r2SCAN meta-GGA run on Sr11Zn4In9 in #65 finished: ρλ along the worst axis = 63.0 ×10⁻¹⁶ Ω m²